Calculated properties

| compound | space group | system | method | remark | result |
|---|---|---|---|---|---|
| Co5O8 | F-43m, No. 216 | - | r2SCAN+rVV10 | - | volume per atom 9.6 Å³ per atom |
| HfSn3S3Se5 | P3m1, No. 156 | under biaxial strain of +2% in the (0001) plane | DFT-LDA | - | strong optical absorption onset E_onset at 10 μm⁻¹ 1.541 eV; reflectivity R(λ = 589 nm) 41.33 %; refractive index at 589 nm 4.058; extinction coefficient at 589 nm 1.444; refractive index at 193 nm 1.469; extinction coefficient at 193 nm 2.450 |
| Pt3ZrSr2Sb4 | P-4m2, No. 115 | under biaxial strain of -2.4% in the (001) plane | LDA+SOC | - | volume per atom 22.8 Å³ per atom |
| Ag2SrS2 | I41/amd, No. 141 | +1.5% uniaxial deformation along [100] | GGA-PBEsol | - | electron effective mass m* 0.24 m0 |
| AuPd6Fe | P4/mmm, No. 123 | - | GGA-PBEsol | - | density of states N(E) averaged over approximately E_F ± 0.2 eV 0.975 states/eV per atom; electron spin polarization in an energy window around E_F -26.15 %; largest local spin magnetic moment μ_spin 3.321 μ_B |
| Sn2Mn2Sm | I4/mmm, No. 139 | - | GGA-PBEsol | not the ground state | volumetric mass density 7.629 g cm⁻³; average nearest-neighbor distance ⟨d_NN⟩ 2.765 Å; lattice parameter along the a axis 4.286 Å; cell parameter along the c axis 11.80 Å; mean distance d_avg of the 5 nearest atoms from the Sn site 2.672 Å |
| Bi3CuAuCo | P-3m1, No. 164 | - | r2SCAN meta-GGA | - | volumetric mass density 12.00 g cm⁻³; average nearest-neighbor distance ⟨d_NN⟩ 2.696 Å; lattice parameter along the a axis 4.338 Å; cell parameter along the c axis 16.07 Å; mean distance d_avg of the 6 nearest atoms from the Bi site 2.844 Å |
| WZnS4 | P2/c, No. 13 | - | GGA-PBEsol | - | volumetric mass density 5.124 g cm⁻³; average nearest-neighbor distance ⟨d_NN⟩ 2.280 Å; lattice parameter along the a axis 5.512 Å; b-axis length 7.834 Å; cell parameter along the c axis 5.701 Å; conventional-cell β 96.28 deg |
| AgAuCl6 | P312, No. 149 | under biaxial strain of +2.25% in the (0001) plane, other dimensions fixed | PBEsol0 | - | computed VBM–CBM gap 1.85 eV |
| SnAlMn | P4/nmm, No. 129 | ↑↓↑↓ spin order | r2SCAN meta-GGA | doubtful | ΔE vs. the calculation with initially parallel spins 36.48 meV per Mn atom |
| Mo3NbAl2N2 | P3m1 | - | PET-MAD-S 1.6 (machine-learned potential) | - | single-crystal elastic constant C44 121.5 GPa; Voigt-Reuss-Hill Poisson ratio ν_VRH 0.256; polycrystalline longitudinal elastic wave velocity v_l 6.677 km/s; transverse acoustic velocity v_T in polycrystalline form 3.824 km/s; elastic Debye temperature θ_D 539.0 K |
| Ag2LaSrSi2 | Pmma, No. 51 | - | SevenNet-l3i5 (machine-learned potential) | doubtful: it relaxed to a cell whose proportions differ from the given one's by over 8% | formation energy from the elements -0.44 eV/atom |